Simulation summary

Crystal	System	Method	Work function φ [eV]
orthorhombic LaMnO3	(210) facet	r2SCAN meta-GGA	3.86